Computed values

According to r2SCAN, a vacancy of O in HfO2 (space group Pca21) (on the O site with 4 Hf neighbours at a mean 2.18 Å, net spin 0 μB at charge +2 and 1 μB at charge +1, in a metastable form at charge +1) (remark: such barriers missed their lab check, and real ones can be far lower) has an electron capture barrier from Marcus theory (initial charge state +2) of 0.08 eV, a classical hole capture barrier at charge +1 from the configuration coordinate diagram of 0.71 eV and a hole capture barrier from Marcus theory (initial charge state +1) of 0.47 eV.
At the r2SCAN level, substitutional Pd (Pd_Si) in Si-I (net spin 0 μB at charge 0 and 1 μB at charge -1) (remark: the spin is unsure; other motions may carry the capture; the carrier changes its orbital on the way; such barriers missed their lab check, and real ones can be far lower) shows a hole capture barrier from Marcus theory (initial charge state -1) of 0.68 eV.
According to HISS, Si-site Os (Os_Si) in alpha-quartz SiO2 (space group P3221, #154) (net spin 1 μB at charge +1 and 0 μB at charge 0) (remark: the spin is unsure; such barriers missed their lab check, and real ones can be far lower) has a hole capture barrier from Marcus theory (initial charge state 0) of 1.23 eV.